compound & space group & system & functional & result \\
\hline
NaLi3Si4O10 & No. 12 & - & r2SCAN+rVV10 & volume per atom 11.7 Å³ per atom \\
Ti16Ge8O47Te & No. 1 & non-spin-polarized & hybrid DFT (HSE06) & volume per atom 19.9 Å³ per atom \\
ZrTaS4 (zirconium tantalum sulfide) & No. 10 & - & r2SCAN+D4 & E_exf 16.4 meV/Å²; exfoliation energy excluding the vdW contribution 5.3 meV/Å² \\
NaB3As & No. 164 & - & a learned potential, on slabs that it relaxed and DFT didn't & Wulff-averaged surface energy from slabs optimized by a machine learning interatomic potential without DFT relaxation 0.69 J m-2; Wulff area fraction of the main facet family from slabs relaxed with a machine-learning potential but not with DFT 70 %; Wulff shape flatness (MLIP-relaxed slabs, no DFT relaxation) 4.35; elongation of the equilibrium crystal shape from slabs relaxed with a machine-learned potential rather than DFT 1; sphericity Ψ of the Wulff construction from slabs optimized with a machine-learned interatomic potential and not with DFT 0.65 \\
Cu3Re2O9 (copper rhenium oxide) & No. 11 & - & DFT (r2SCAN) & density 5.79 g cm⁻³; energy above the convex hull of competing phases 36 meV per atom; atomization energy per atom 5.04 eV/atom; electronic density of states at the Fermi level N(EF) 0.22 per eV per atom \\
Li2O & P-31m & - & hybrid DFT (HSE06) & theoretical Eg (direct) 4.98 eV \\
Ni8O7 (nickel oxide) & No. 225 & - & DFT (r2SCAN) & density 6.90 g cm⁻³; energy above the convex hull of competing phases 105 meV per atom; atomization energy per atom 4.78 eV/atom \\
MgZn4O5 (magnesium zinc oxide) & No. 82 & - & DFT (r2SCAN) & net magnetic moment μ 0.00 μB/atom \\